Simulation summary

According to r2SCAN, KScSe2 (space group R3m, #160) has an average high-frequency dielectric constant of 5.742 and a long-wavelength index of refraction (isotropic average) of 2.396.